Relaxed structures from a DFT study of Mn on Ga's site in Ga7AlAs8 (F-43m)

They can include metastable forms and reference structures, such as a clean host or a free molecule. Learned potentials proposed many of the starting structures, and made any amorphous part.

A periodic cell (Al4As32Ga27Mn, charge +4), relaxed in HSE06 with forces of up to 0.10 eV/Å left:
64
Lattice="0 11.3396 0 -11.3396 0 0 0 0 11.3396" pbc="T T T"
Ga -5.648 5.692 0.008
Mn -0.019 11.321 0.015
As -7.09 1.414 1.424
As -1.365 1.362 1.359
As -9.925 4.25 1.423
As -4.249 4.229 1.41
As -7.111 7.091 1.411
As -1.431 7.078 1.425
As -4.262 9.909 1.425
As -9.978 9.975 1.359
Ga -8.52 0.007 2.811
Ga -2.815 0.015 2.811
Ga -11.333 2.82 2.811
Ga -5.674 2.848 2.824
Ga -8.492 5.665 2.824
Ga -2.835 5.687 2.831
Ga -11.325 8.525 2.811
Ga -5.652 8.505 2.831
As -4.254 1.422 4.249
As -1.414 4.229 4.244
As -9.918 7.086 4.249
As -7.111 9.925 4.243
As -9.94 1.4 4.255
As -7.089 4.251 4.254
As -4.269 7.071 4.265
As -1.431 9.909 4.257
Ga -8.505 2.835 5.632
Ga -0.013 5.694 5.644
Ga -5.646 11.327 5.644
Al -11.337 0.003 5.674
Ga -2.827 2.848 5.67
Al -5.679 5.66 5.675
Ga -8.492 8.513 5.67
Ga -2.835 8.505 5.651
As -7.111 1.414 7.104
As -1.429 1.414 7.086
As -9.926 4.229 7.104
As -4.259 4.25 7.084
As -7.089 7.081 7.084
As -1.414 7.091 7.107
As -9.926 9.911 7.086
As -4.248 9.925 7.107
Ga -8.509 -0.001 8.504
Ga -2.814 0.007 8.518
Ga -5.637 2.836 8.5
Ga -0.001 2.83 8.504
Ga -8.504 5.703 8.5
Ga -2.828 5.665 8.488
Ga -11.333 8.525 8.518
Ga -5.675 8.512 8.488
As -4.261 1.401 9.934
As -7.11 4.23 9.921
As -1.428 4.249 9.92
As -9.939 7.079 9.934
As -4.255 7.085 9.914
As -7.09 9.912 9.92
As -10.008 1.332 10.005
As -1.364 9.976 9.976
Al -5.679 0.004 11.333
Ga -8.509 2.831 11.338
Ga -2.815 2.821 11.329
Al -11.336 5.661 11.333
Ga -8.519 8.524 11.329
Ga -2.816 8.524 11.321

A periodic cell (Al4As32Ga27Mn, charge -2, net moment 2 μB), relaxed in HSE06:
64
Lattice="0 11.3396 0 -11.3396 0 0 0 0 11.3396" pbc="T T T"
Mn -11.329 0.01 0.041
Ga -2.841 2.827 0.021
Al -0.006 5.659 0.008
Ga -8.513 8.498 0.022
Al -5.681 11.333 0.008
As -7.103 1.412 1.42
As -1.423 1.408 1.366
As -9.928 4.236 1.42
As -4.262 4.267 1.409
As -7.073 7.078 1.409
As -1.415 7.097 1.412
As -9.931 9.917 1.366
As -4.243 9.925 1.412
Ga -2.82 0.053 2.805
Ga -5.672 2.828 2.823
Ga -0.06 2.808 2.811
Ga -8.512 5.668 2.823
Ga -2.829 5.677 2.829
Ga -11.287 8.52 2.804
Ga -5.663 8.511 2.829
Ga -8.531 11.28 2.81
As -9.937 1.403 4.234
As -7.096 4.244 4.244
As -1.41 9.929 4.22
As -4.263 1.415 4.26
As -1.413 4.265 4.264
As -9.924 7.076 4.26
As -4.256 7.083 4.256
As -7.074 9.928 4.264
Ga -2.822 8.518 5.649
Ga -5.663 0.002 5.679
Ga -8.521 2.819 5.655
Ga -2.833 2.832 5.671
Ga -11.338 5.677 5.679
Al -5.679 5.661 5.664
Ga -8.508 8.507 5.67
Al -0.008 11.332 5.665
As -7.092 1.409 7.079
As -1.418 1.413 7.088
As -9.93 4.248 7.079
As -4.26 4.253 7.084
As -7.088 7.08 7.084
As -1.415 7.099 7.084
As -9.927 9.922 7.088
As -4.241 9.925 7.084
Ga -8.527 0.034 8.52
Ga -11.306 2.813 8.52
Ga -5.673 2.823 8.505
Ga -8.517 5.666 8.506
Ga -2.829 5.67 8.501
Ga -5.669 8.51 8.501
Ga -0.041 8.535 8.54
Ga -2.805 11.299 8.54
As -9.945 1.395 9.936
As -4.262 1.406 9.927
As -7.091 4.249 9.923
As -1.419 4.248 9.921
As -9.934 7.078 9.927
As -4.253 7.087 9.918
As -7.092 9.92 9.921
As -1.366 9.974 9.98
Ga -8.53 2.81 11.303
Ga -5.67 5.67 11.325
Ga -2.809 8.531 11.293

A periodic cell (Al4As32Ga27Mn, charge +1, net moment 3 μB), relaxed in HSE06:
64
Lattice="0 11.3396 0 -11.3396 0 0 0 0 11.3396" pbc="T T T"
Al -0.012 5.662 0.007
Ga -2.853 8.486 0.001
Al -5.678 11.328 0.007
Mn -0.018 11.322 0.013
As -7.09 1.424 1.402
As -9.915 4.25 1.402
As -4.255 4.251 1.421
As -7.089 7.085 1.421
As -1.42 7.085 1.416
As -4.255 9.919 1.416
As -1.455 1.427 1.455
As -9.912 9.885 1.455
Ga -8.495 0.031 2.836
Ga -11.309 2.845 2.836
Ga -5.673 2.833 2.829
Ga -8.507 5.667 2.829
Ga -2.835 5.676 2.83
Ga -5.664 8.505 2.831
Ga -0.006 8.486 2.851
Ga -2.854 11.334 2.851
As -7.088 4.252 4.247
As -9.931 1.409 4.267
As -4.262 1.421 4.258
As -1.425 4.252 4.25
As -9.919 7.078 4.258
As -4.262 7.078 4.256
As -7.088 9.914 4.25
As -1.42 9.92 4.251
Ga -5.673 0.015 5.669
Ga -8.5 2.84 5.665
Ga -2.833 2.834 5.67
Ga -11.324 5.667 5.669
Al -5.675 5.665 5.671
Ga -8.506 8.507 5.67
Ga -2.836 8.504 5.659
Al -0.012 11.328 5.674
As -7.083 1.422 7.078
As -1.408 1.424 7.086
As -9.918 4.257 7.078
As -4.252 4.252 7.084
As -7.088 7.088 7.084
As -1.425 7.085 7.082
As -9.916 9.932 7.086
As -4.255 9.915 7.082
Ga -8.503 0.028 8.498
Ga -2.84 0.029 8.492
Ga -11.312 2.837 8.498
Ga -5.67 2.84 8.496
Ga -8.5 5.671 8.496
Ga -2.833 5.667 8.502
Ga -11.31 8.5 8.492
Ga -5.673 8.507 8.502
As -9.929 1.41 9.923
As -4.271 1.409 9.927
As -1.407 4.249 9.91
As -7.083 4.257 9.914
As -9.931 7.069 9.927
As -4.263 7.078 9.914
As -7.091 9.933 9.911
As -1.456 9.883 9.905
Ga -8.503 2.836 11.308
Ga -2.838 2.842 11.306
Ga -5.673 5.667 11.321
Ga -8.498 8.502 11.306

A periodic cell (Al4As32Ga27Mn, charge +4, net moment 4 μB), relaxed in HSE06:
64
Lattice="0 11.3396 0 -11.3396 0 0 0 0 11.3396" pbc="T T T"
Al -5.677 0 0.004
Al -0.001 5.662 0.004
Ga -2.853 8.487 0.02
As -7.1 1.413 1.406
As -9.926 4.239 1.406
As -4.263 4.235 1.418
As -7.105 7.077 1.418
As -1.431 7.069 1.427
As -4.272 9.909 1.427
As -1.476 1.436 1.452
As -9.904 9.863 1.452
Ga -8.505 0.023 2.827
Ga -2.846 0.008 2.845
Ga -11.317 2.835 2.827
Ga -5.679 2.833 2.824
Ga -8.506 5.66 2.824
Ga -2.834 5.678 2.834
Ga -11.332 8.494 2.846
Ga -5.662 8.506 2.834
As -7.09 4.25 4.244
As -1.431 9.909 4.248
As -9.934 1.406 4.264
As -4.27 1.414 4.259
As -1.424 4.242 4.257
As -9.925 7.07 4.259
As -4.27 7.07 4.259
As -7.098 9.915 4.257
Al -11.336 0.004 5.677
Ga -5.662 0.009 5.662
Ga -8.494 2.846 5.653
Ga -2.826 2.835 5.67
Ga -11.331 5.678 5.662
Al -5.677 5.662 5.673
Ga -8.505 8.514 5.671
Ga -2.833 8.507 5.654
As -7.086 1.422 7.08
As -1.413 1.42 7.096
As -9.918 4.254 7.08
As -4.246 4.252 7.085
As -7.087 7.093 7.085
As -1.425 7.086 7.09
As -9.92 9.928 7.097
As -4.254 9.915 7.09
Ga -8.486 0.044 8.498
Ga -2.838 0.032 8.496
Ga -5.642 2.846 8.493
Ga -11.296 2.853 8.498
Ga -8.494 5.698 8.493
Ga -2.819 5.668 8.501
Ga -11.308 8.502 8.496
Ga -5.672 8.521 8.501
As -9.915 1.424 9.912
As -4.273 1.406 9.927
As -7.092 4.248 9.909
As -1.412 4.243 9.912
As -9.935 7.066 9.927
As -4.268 7.073 9.915
As -7.096 9.928 9.913
As -1.477 9.863 9.912
Ga -2.838 2.846 11.297
Ga -8.488 2.851 11.312
Ga -5.655 5.685 11.328
Ga -8.494 8.501 11.297
Mn -0.009 11.33 11.335

A periodic cell (Al4As32Ga27Mn, charge -2, net moment 4 μB), relaxed in HSE06:
64
Lattice="0 11.3396 0 -11.3396 0 0 0 0 11.3396" pbc="T T T"
Ga -2.845 2.835 0.019
Al -0.006 5.663 0.001
Ga -8.505 8.495 0.019
Al -5.677 11.334 0.001
As -7.092 1.415 1.411
As -1.446 1.45 1.441
As -9.925 4.248 1.411
As -4.261 4.264 1.417
As -7.075 7.079 1.417
As -1.415 7.088 1.411
As -9.89 9.894 1.441
As -4.251 9.925 1.411
Ga -2.84 0.02 2.835
Ga -5.679 2.831 2.832
Ga -0.023 2.834 2.841
Ga -8.508 5.661 2.832
Ga -2.838 5.673 2.834
Ga -11.32 8.499 2.835
Ga -5.666 8.502 2.834
Ga -8.506 11.317 2.841
As -1.415 9.924 4.247
As -9.928 1.412 4.251
As -4.261 1.426 4.256
As -7.087 4.253 4.253
As -1.421 4.264 4.257
As -9.914 7.079 4.256
As -4.26 7.08 4.255
As -7.076 9.919 4.257
Ga -5.67 0.002 5.666
Ga -8.513 2.827 5.666
Ga -2.837 2.831 5.675
Ga -11.338 5.67 5.666
Al -5.677 5.663 5.671
Ga -8.509 8.503 5.675
Ga -2.838 8.502 5.662
Al -0.006 11.334 5.671
As -7.074 1.423 7.071
As -1.415 1.415 7.087
As -9.916 4.266 7.071
As -4.259 4.253 7.082
As -7.087 7.081 7.082
As -1.421 7.079 7.072
As -9.925 9.925 7.087
As -4.261 9.919 7.072
Ga -8.501 0.023 8.496
Ga -11.316 2.839 8.496
Ga -5.669 2.827 8.51
Ga -8.513 5.671 8.51
Ga -2.837 5.66 8.503
Ga -5.68 8.503 8.503
Ga -0.023 8.495 8.502
Ga -2.845 11.317 8.502
As -9.893 1.447 9.889
As -4.255 1.411 9.925
As -1.415 4.248 9.92
As -7.074 4.265 9.912
As -9.929 7.085 9.925
As -4.261 7.079 9.909
As -7.092 9.925 9.92
As -1.447 9.893 9.887
Mn -11.338 0.002 11.332
Ga -8.501 2.839 11.313
Ga -5.67 5.67 11.334
Ga -2.842 8.498 11.316

A periodic cell (Al4As32Ga27Mn, net moment 4 μB), relaxed in DD-RSH-CAM:
64
Lattice="0 11.3396 0 -11.3396 0 0 0 0 11.3396" pbc="T T T"
Ga -2.862 2.866 0.012
Al -0.012 5.663 0.002
Ga -8.474 8.478 0.012
Al -5.677 11.328 0.002
Mn -0.02 11.319 0.026
As -7.092 1.415 1.401
As -1.488 1.467 1.44
As -9.924 4.248 1.401
As -4.273 4.273 1.427
As -7.067 7.067 1.427
As -1.413 7.088 1.415
As -9.873 9.852 1.44
As -4.252 9.926 1.414
Ga -2.849 0.026 2.842
Ga -5.675 2.833 2.83
Ga -0.002 2.843 2.832
Ga -8.507 5.665 2.83
Ga -2.835 5.682 2.836
Ga -11.314 8.491 2.842
Ga -5.658 8.505 2.836
Ga -8.497 11.338 2.832
As -9.942 1.398 4.248
As -7.087 4.253 4.25
As -1.411 9.929 4.233
As -4.27 1.421 4.263
As -1.426 4.258 4.254
As -9.919 7.071 4.262
As -4.26 7.08 4.268
As -7.082 9.914 4.254
Ga -5.673 0.013 5.671
Ga -8.509 2.831 5.655
Ga -2.832 2.832 5.67
Ga -11.327 5.667 5.671
Al -5.675 5.664 5.676
Ga -8.508 8.508 5.67
Ga -2.822 8.518 5.656
Al -0.012 11.328 5.672
As -7.086 1.421 7.072
As -1.406 1.422 7.084
As -9.92 4.254 7.072
As -4.252 4.255 7.081
As -7.084 7.088 7.081
As -1.423 7.081 7.076
As -9.918 9.934 7.084
As -4.258 9.916 7.076
Ga -8.5 0.031 8.504
Ga -2.844 0.024 8.497
Ga -11.308 2.84 8.504
Ga -5.67 2.837 8.498
Ga -8.503 5.67 8.498
Ga -2.828 5.668 8.507
Ga -11.316 8.495 8.497
Ga -5.672 8.512 8.507
As -9.908 1.431 9.896
As -4.271 1.416 9.931
As -1.414 4.247 9.918
As -7.081 4.259 9.91
As -9.924 7.069 9.931
As -4.269 7.072 9.911
As -7.093 9.926 9.918
As -1.482 9.858 9.862
Ga -8.502 2.838 11.305
Ga -5.674 5.665 11.334
Ga -2.855 8.485 11.333

A periodic cell (Al4As32Ga27Mn, charge -1, net moment 5 μB), relaxed in DD-RSH-CAM:
64
Lattice="0 11.3396 0 -11.3396 0 0 0 0 11.3396" pbc="T T T"
Ga -2.848 2.846 0.017
Al -0.008 5.662 0.003
Ga -8.495 8.491 0.018
Al -5.679 11.333 0.003
Mn -0.021 11.319 0.016
As -7.093 1.416 1.411
As -9.926 4.247 1.409
As -4.267 4.269 1.419
As -7.069 7.074 1.419
As -1.409 7.098 1.406
As -4.241 9.93 1.404
As -1.462 1.475 1.457
As -9.864 9.879 1.457
Ga -2.84 0.033 2.836
Ga -5.673 2.831 2.829
Ga -0.023 2.846 2.844
Ga -8.51 5.668 2.826
Ga -2.83 5.683 2.825
Ga -11.304 8.499 2.836
Ga -5.655 8.51 2.825
Ga -8.494 11.318 2.844
As -7.089 4.255 4.249
As -1.409 9.929 4.236
As -9.936 1.405 4.251
As -4.269 1.417 4.264
As -1.424 4.27 4.262
As -9.921 7.071 4.266
As -4.262 7.077 4.259
As -7.069 9.916 4.261
Ga -5.675 0.003 5.671
Ga -8.511 2.828 5.661
Ga -2.833 2.83 5.667
Ga -11.337 5.665 5.671
Al -5.676 5.661 5.673
Ga -8.51 8.509 5.668
Ga -2.83 8.511 5.652
Al -0.008 11.333 5.673
As -7.082 1.421 7.079
As -1.414 1.416 7.088
As -9.918 4.258 7.078
As -4.252 4.253 7.083
As -7.088 7.085 7.08
As -1.424 7.074 7.066
As -9.927 9.926 7.089
As -4.266 9.916 7.067
Ga -8.505 0.027 8.501
Ga -11.31 2.834 8.501
Ga -5.664 2.829 8.507
Ga -8.512 5.675 8.508
Ga -2.832 5.669 8.506
Ga -5.674 8.507 8.504
Ga -0.023 8.491 8.49
Ga -2.848 11.319 8.49
As -9.896 1.442 9.893
As -4.256 1.405 9.931
As -1.414 4.247 9.92
As -7.081 4.258 9.915
As -9.936 7.084 9.931
As -4.27 7.073 9.917
As -7.092 9.925 9.921
As -1.462 9.879 9.861
Ga -8.505 2.834 11.307
Ga -5.675 5.665 11.333
Ga -2.84 8.498 11.302

A periodic cell (Al4As32Ga27Mn, charge +4), relaxed in DD-RSH-CAM:
64
Lattice="0 11.3396 0 -11.3396 0 0 0 0 11.3396" pbc="T T T"
Ga -5.657 5.683 0.002
Mn -0.014 11.326 0.026
As -7.09 1.416 1.42
As -1.396 1.394 1.376
As -9.924 4.25 1.42
As -4.254 4.237 1.413
As -7.103 7.085 1.413
As -1.426 7.076 1.418
As -9.946 9.944 1.376
As -4.264 9.914 1.418
Ga -8.515 0.003 2.81
Ga -2.821 0.022 2.813
Ga -11.337 2.825 2.81
Ga -5.673 2.843 2.824
Ga -8.496 5.666 2.824
Ga -2.83 5.686 2.828
Ga -11.318 8.519 2.813
Ga -5.654 8.51 2.829
As -1.415 4.234 4.249
As -7.106 9.924 4.249
As -9.941 1.399 4.259
As -4.26 1.416 4.255
As -7.087 4.253 4.258
As -9.924 7.08 4.255
As -4.269 7.071 4.265
As -1.428 9.912 4.252
Ga -8.504 2.835 5.636
Al -11.338 0.002 5.673
Ga -2.824 2.841 5.671
Al -5.675 5.664 5.672
Ga -0.01 5.686 5.653
Ga -8.499 8.516 5.671
Ga -2.831 8.508 5.652
Ga -5.654 11.33 5.653
As -7.106 1.413 7.098
As -1.425 1.408 7.088
As -9.927 4.234 7.098
As -4.262 4.251 7.081
As -7.088 7.078 7.08
As -1.416 7.089 7.103
As -9.931 9.915 7.088
As -4.25 9.924 7.103
Ga -8.516 0.015 8.508
Ga -2.815 0 8.519
Ga -11.325 2.824 8.508
Ga -5.642 2.836 8.498
Ga -8.504 5.698 8.498
Ga -2.826 5.666 8.491
Ga -5.674 8.514 8.491
Ga -0.001 8.525 8.519
As -4.268 1.399 9.934
As -7.1 4.24 9.919
As -1.424 4.248 9.921
As -9.94 7.072 9.934
As -4.263 7.077 9.917
As -7.091 9.915 9.921
As -9.964 1.376 9.977
As -1.391 9.949 9.969
Al -5.681 0.006 11.333
Ga -8.508 2.832 11.319
Ga -2.826 2.832 11.328
Al -11.334 5.659 11.333
Ga -8.508 8.514 11.327
Ga -2.827 8.513 11.316

A periodic cell (Al4As32Ga27Mn, charge -2, net moment 2 μB), relaxed in DD-RSH-CAM:
64
Lattice="0 11.3396 0 -11.3396 0 0 0 0 11.3396" pbc="T T T"
Mn -11.335 0.005 0.001
Ga -2.856 2.86 0.004
Al -0.014 5.662 -0.001
Ga -8.479 8.484 0.004
Ga -2.858 8.482 0.01
Al -5.678 11.326 -0.001
As -7.09 1.411 1.395
As -1.488 1.452 1.426
As -9.929 4.249 1.395
As -4.269 4.268 1.406
As -7.071 7.07 1.406
As -1.421 7.071 1.417
As -9.888 9.852 1.427
As -4.269 9.918 1.418
Ga -2.858 0.013 2.84
Ga -5.68 2.826 2.833
Ga -0.015 2.83 2.835
Ga -8.514 5.66 2.833
Ga -11.327 8.481 2.84
Ga -8.51 11.325 2.835
Ga -2.849 5.659 2.852
Ga -5.681 8.491 2.852
As -9.943 1.397 4.245
As -7.087 4.254 4.248
As -1.405 9.935 4.226
As -4.26 1.424 4.258
As -1.415 4.257 4.261
As -9.915 7.08 4.258
As -4.248 7.092 4.272
As -7.083 9.926 4.261
Ga -8.516 2.823 5.65
Ga -5.67 0.018 5.665
Ga -2.837 2.825 5.671
Ga -11.322 5.67 5.665
Al -5.679 5.661 5.661
Ga -8.514 8.502 5.671
Ga -2.818 8.522 5.656
Al -0.017 11.322 5.666
As -7.083 1.421 7.069
As -1.401 1.418 7.079
As -9.918 4.256 7.069
As -4.256 4.261 7.073
As -7.08 7.085 7.073
As -1.412 7.089 7.077
As -9.922 9.938 7.08
As -4.251 9.928 7.077
Ga -8.501 0.024 8.508
Ga -2.841 0.018 8.524
Ga -11.316 2.839 8.508
Ga -5.677 2.831 8.51
Ga -8.509 5.663 8.511
Ga -2.832 5.668 8.513
Ga -11.322 8.499 8.524
Ga -5.672 8.507 8.513
As -4.266 1.421 9.936
As -9.881 1.459 9.884
As -7.07 4.269 9.913
As -1.407 4.257 9.922
As -9.919 7.074 9.936
As -4.252 7.088 9.918
As -7.083 9.932 9.922
As -1.471 9.869 9.893
Ga -8.495 2.845 11.305
Ga -5.669 5.671 11.324

A periodic cell (Al4As32Ga27Mn, charge +1, net moment 3 μB), relaxed in DD-RSH-CAM:
64
Lattice="0 11.3396 0 -11.3396 0 0 0 0 11.3396" pbc="T T T"
Al -0.013 5.662 0.008
Al -5.678 11.327 0.008
Mn -0.021 11.319 0.016
As -7.089 1.423 1.4
As -9.917 4.251 1.4
As -4.26 4.257 1.424
As -7.083 7.08 1.424
As -1.418 7.085 1.413
As -4.254 9.922 1.413
As -1.478 1.458 1.477
As -9.882 9.862 1.477
Ga -8.488 0.026 2.843
Ga -5.674 2.833 2.828
Ga -11.314 2.853 2.843
Ga -8.507 5.666 2.829
Ga -2.834 5.678 2.83
Ga -5.662 8.506 2.829
Ga -2.858 0 2.855
Ga 0 8.482 2.855
As -7.085 4.254 4.248
As -9.934 1.406 4.269
As -4.266 1.424 4.262
As -1.429 4.258 4.256
As -9.916 7.074 4.262
As -4.266 7.074 4.26
As -7.082 9.911 4.256
As -1.418 9.922 4.251
Ga -5.673 0.015 5.669
Ga -8.5 2.84 5.664
Ga -2.832 2.834 5.67
Ga -11.324 5.667 5.669
Al -5.675 5.664 5.671
Ga -8.506 8.507 5.67
Ga -2.835 8.505 5.657
Al -0.013 11.328 5.675
As -7.08 1.424 7.075
As -1.405 1.422 7.085
As -9.916 4.26 7.075
As -4.254 4.254 7.081
As -7.085 7.086 7.081
As -1.429 7.079 7.077
As -9.918 9.935 7.085
As -4.26 9.911 7.077
Ga -8.499 0.032 8.494
Ga -2.847 0.024 8.484
Ga -11.308 2.841 8.494
Ga -5.668 2.84 8.496
Ga -8.5 5.672 8.496
Ga -2.832 5.666 8.502
Ga -11.315 8.493 8.484
Ga -5.674 8.508 8.502
As -9.912 1.427 9.906
As -4.273 1.406 9.93
As -7.08 4.26 9.912
As -1.405 4.25 9.912
As -9.934 7.066 9.93
As -4.266 7.074 9.911
As -7.089 9.935 9.912
As -1.478 9.861 9.875
Ga -8.499 2.841 11.303
Ga -2.845 2.85 11.31
Ga -5.673 5.667 11.321
Ga -8.49 8.494 11.31
Ga -2.857 8.482 11.334

A periodic cell (Al4As32Ga27Mn, charge +4, net moment 4 μB), relaxed in DD-RSH-CAM:
64
Lattice="0 11.3396 0 -11.3396 0 0 0 0 11.3396" pbc="T T T"
Al -0.002 5.663 0.003
Ga -2.858 8.482 0.02
Al -5.677 11.338 0.003
Mn -0.022 11.318 0.005
As -7.095 1.41 1.402
As -9.929 4.245 1.401
As -4.264 4.239 1.418
As -7.101 7.076 1.418
As -1.424 7.067 1.422
As -4.273 9.916 1.422
As -1.498 1.466 1.476
As -9.874 9.842 1.476
Ga -8.498 0.025 2.83
Ga -2.85 0.01 2.848
Ga -11.315 2.841 2.83
Ga -5.679 2.835 2.823
Ga -8.505 5.66 2.823
Ga -2.833 5.679 2.832
Ga -11.329 8.49 2.848
Ga -5.661 8.507 2.832
As -9.937 1.403 4.269
As -4.274 1.417 4.263
As -1.424 4.248 4.259
As -7.088 4.252 4.25
As -9.922 7.066 4.264
As -4.271 7.069 4.262
As -7.092 9.916 4.259
As -1.425 9.915 4.25
Al -11.337 0.003 5.677
Ga -5.665 0.013 5.664
Ga -8.496 2.844 5.657
Ga -2.826 2.838 5.669
Ga -11.327 5.674 5.664
Al -5.676 5.664 5.671
Ga -8.502 8.513 5.669
Ga -2.831 8.509 5.652
As -7.085 1.421 7.082
As -1.409 1.42 7.089
As -9.919 4.255 7.081
As -4.251 4.256 7.083
As -7.083 7.089 7.083
As -1.425 7.084 7.085
As -9.921 9.931 7.089
As -4.255 9.915 7.085
Ga -8.488 0.045 8.499
Ga -2.842 0.037 8.489
Ga -5.645 2.845 8.495
Ga -11.294 2.852 8.498
Ga -8.495 5.695 8.495
Ga -2.818 5.669 8.501
Ga -11.303 8.498 8.489
Ga -5.671 8.522 8.501
As -9.911 1.429 9.904
As -4.277 1.402 9.931
As -7.093 4.247 9.911
As -1.407 4.249 9.914
As -9.938 7.063 9.931
As -4.272 7.068 9.914
As -1.506 9.834 9.873
As -7.091 9.933 9.915
Ga -8.491 2.848 11.311
Ga -2.841 2.852 11.296
Ga -5.66 5.68 11.326
Ga -8.489 8.499 11.296

A periodic cell (Al4As32Ga27Mn, charge -2, net moment 4 μB), relaxed in DD-RSH-CAM:
64
Lattice="0 11.3396 0 -11.3396 0 0 0 0 11.3396" pbc="T T T"
Ga -2.843 2.835 0.023
Al -0.008 5.664 0.003
Ga -8.504 8.497 0.023
Al -5.676 11.332 0.003
As -7.089 1.41 1.407
As -9.93 4.25 1.407
As -4.262 4.266 1.41
As -7.074 7.078 1.41
As -1.411 7.091 1.407
As -4.248 9.928 1.407
As -1.457 1.461 1.454
As -9.879 9.883 1.454
Ga -2.842 0.024 2.837
Ga -5.676 2.83 2.828
Ga -0.028 2.835 2.84
Ga -8.51 5.664 2.828
Ga -2.835 5.671 2.831
Ga -11.315 8.498 2.837
Ga -5.668 8.505 2.831
Ga -8.505 11.312 2.839
As -9.935 1.405 4.246
As -1.411 9.929 4.243
As -4.264 1.421 4.26
As -7.085 4.255 4.253
As -1.414 4.266 4.258
As -9.919 7.076 4.26
As -4.26 7.08 4.256
As -7.074 9.925 4.258
Ga -5.673 0.004 5.667
Ga -8.517 2.822 5.664
Ga -2.832 2.829 5.672
Ga -11.335 5.667 5.668
Al -5.678 5.662 5.674
Ga -8.511 8.507 5.672
Ga -2.834 8.506 5.664
Al -0.008 11.332 5.673
As -7.077 1.422 7.073
As -1.412 1.41 7.086
As -9.918 4.263 7.073
As -4.258 4.254 7.082
As -7.086 7.082 7.082
As -1.414 7.077 7.069
As -9.93 9.928 7.086
As -4.263 9.926 7.069
Ga -8.501 0.023 8.497
Ga -11.316 2.839 8.497
Ga -5.669 2.822 8.514
Ga -8.518 5.671 8.514
Ga -2.832 5.664 8.505
Ga -5.676 8.508 8.505
Ga -0.028 8.496 8.501
Ga -2.844 11.312 8.501
As -4.25 1.405 9.931
As -9.88 1.46 9.876
As -7.077 4.262 9.915
As -1.412 4.25 9.925
As -9.935 7.09 9.931
As -4.265 7.075 9.915
As -7.09 9.928 9.925
As -1.459 9.881 9.875
Mn -0.001 -0.001 11.335
Ga -8.501 2.839 11.313
Ga -5.673 5.667 11.332
Ga -2.843 8.497 11.311
